First-principles data

Compound & Symmetry & Method & Result \\
\hline
δ-CsPbI3 & Pnma & r2SCAN+rVV10 & shortest Pb–I bond length 3.08 angstrom; shortest Cs–I bond length 3.87 angstrom \\
TlAsH2Cl8 & P-1 & r2SCAN+rVV10 & shortest H–Cl bond length 1.45 angstrom; shortest As–Cl bond length 2.49 angstrom; shortest Tl–Cl bond length 2.54 angstrom \\
Pd2PtAu2 & C2/m & DFT-r2SCAN & shortest Pd–Au bond length 2.74 angstrom; shortest Pd–Pt bond length 2.76 angstrom \\
monoclinic Li$_2$Cr(PO$_4$)$_2$ & Cc, no. 9 & r2SCAN+U & shortest P–O bond length 1.51 angstrom; shortest Cr–O bond length 1.84 angstrom; shortest Li–O bond length 1.86 angstrom \\
tetragonal VRh$_5$Zn$_4$ & P4/mmm, no. 123 & DFT-r2SCAN & shortest Rh–Zn bond length 2.56 angstrom; shortest V–Rh bond length 2.57 angstrom \\
cubic Pr$_3$Sb$_5$O$_{12}$ & I$\bar{4}$3m, no. 217 & DFT-r2SCAN & shortest Sb–O bond length 1.96 angstrom; shortest Pr–O bond length 2.36 angstrom \\
orthorhombic ordered InBr$_{0.25}$Cl$_{0.75}$ & Pmn2$_1$, no. 31 & r2SCAN+rVV10 & shortest In–Cl bond length 2.82 angstrom; shortest In–Br bond length 2.94 angstrom \\
Rb2Pa2PuSe6 & C2/m & r2SCAN+rVV10 & shortest Pa–Se bond length 2.89 angstrom; shortest Pu–Se bond length 2.97 angstrom; shortest Rb–Se bond length 3.44 angstrom \\
monoclinic N$_2$TeS$_2$ & C2/m, no. 12 & r2SCAN+rVV10 & N–N nearest-neighbor distance 1.09 angstrom; shortest Te–S bond length 2.68 angstrom \\
BaSrCaAu2 & C2/m & DFT-r2SCAN & shortest Ca–Au bond length 3.01 angstrom; shortest Sr–Au bond length 3.20 angstrom; shortest Ba–Au bond length 3.36 angstrom \\
rhombohedral Na$_3$LiU$_3$Se$_8$ & R$\bar{3}$m, no. 166 & r2SCAN+rVV10 & shortest U–Se bond length 2.81 angstrom; shortest Li–Se bond length 2.88 angstrom; shortest Na–Se bond length 2.95 angstrom \\
AgSbTe2 & R-3m & r2SCAN+rVV10 & shortest Ag–Te bond length 2.98 angstrom; shortest Sb–Te bond length 3.08 angstrom \\
TlPaSe3 & R-3 & r2SCAN+rVV10 & shortest Pa–Se bond length 2.76 angstrom; shortest Tl–Se bond length 3.16 angstrom \\
tetragonal Sc$_5$Mg$_2$Ag$_2$Zn & P4/mbm, no. 127 & DFT-r2SCAN & shortest Sc–Ag bond length 2.74 angstrom; shortest Sc–Zn bond length 2.83 angstrom; shortest Mg–Ag bond length 3.02 angstrom \\
tetragonal Cs$_2$TlTiOF$_5$ & I4mm, no. 107 & DFT-r2SCAN & shortest Ti–O bond length 1.71 angstrom; shortest Ti–F bond length 1.94 angstrom; shortest Tl–F bond length 2.68 angstrom; shortest Cs–F bond length 3.22 angstrom \\
La2RhPd3Si4 & P-4m2 & DFT-r2SCAN & shortest Pd–Si bond length 2.46 angstrom; shortest Rh–Si bond length 2.46 angstrom; shortest La–Pd bond length 3.23 angstrom \\
orthorhombic CsLiHfS$_3$ & Cmcm, no. 63 & DFT-r2SCAN & shortest Li–S bond length 2.32 angstrom; shortest Hf–S bond length 2.58 angstrom; shortest Cs–S bond length 3.51 angstrom \\
Ni4PtAl5 & P4/mmm & DFT-r2SCAN & shortest Ni–Al bond length 2.48 angstrom; shortest Pt–Al bond length 2.65 angstrom \\
monoclinic CsCoZrSe$_3$ & P2$_1$/m, no. 11 & r2SCAN+rVV10 & shortest Co–Se bond length 2.41 angstrom; shortest Zr–Se bond length 2.64 angstrom; shortest Cs–Se bond length 3.50 angstrom \\
orthorhombic V$_{12}$AuSi$_3$ & Pmmm, no. 47 & DFT-r2SCAN & V–V nearest-neighbor distance 2.30 angstrom; shortest V–Si bond length 2.58 angstrom; shortest V–Au bond length 2.65 angstrom \\
Sr2Zn & I4/mmm & DFT-r2SCAN & shortest Sr–Zn bond length 3.36 angstrom \\
triclinic LiLa$_2$VO$_6$ & P$\bar{1}$, no. 2 & DFT-r2SCAN & shortest V–O bond length 1.69 angstrom; shortest Li–O bond length 1.95 angstrom; shortest La–O bond length 2.34 angstrom \\
orthorhombic LaNi$_5$Sn$_2$ & Immm, no. 71 & DFT-r2SCAN & Ni–Ni nearest-neighbor distance 2.36 angstrom; shortest Ni–Sn bond length 2.51 angstrom; shortest La–Ni bond length 3.07 angstrom \\
monoclinic CuCoS$_4$ & P2/m, no. 10 & DFT-r2SCAN & S–S nearest-neighbor distance 2.05 angstrom; shortest Co–S bond length 2.29 angstrom; shortest Cu–S bond length 2.41 angstrom \\